compound & symmetry & functional & remark & result \\
\hline
Ca5CrSe6 & C2/m & EV93 & - & net spin moment 0.33 μB per atom \\
CaCdPH & R-3m & HSE06 & doubtful: it includes the strain energy of another functional's geometry & ΔHf -0.63 eV per atom \\